| crystal | functional | separation work [J/m²] | shortest nearest-neighbour distance across the interface [angstrom] | interface dipole [eV] |
|---|---|---|---|---|
| P-3m1 MgBe2N2(0001) on R-3m Bi2Te3(0001) | r2SCAN+rVV10 | 0.329 | 3.00 | -0.0689 |